Computed values

With one-shot HSE06 on r2SCAN+rVV10 orbitals and geometries, we obtain for a free-standing (111) film of 6 cation layers cut from polar orthorhombic (Pca21) ZrO2 (polar axis c, with 1 × (OH⁻ added on the positive face and H⁺ added on the negative face), doped with 2 Al for Zr and 1 O vacancy per 46 Å² cell, dopants in the outermost cation layer at the polarization's negative face) (remark: the same calculation in r2SCAN+rVV10 missed its lab check; includes a lasting rearrangement of the host) a ΔE_seg vs. mid-slab site (< 0 if segregation is favored) of -0.651 eV per Al.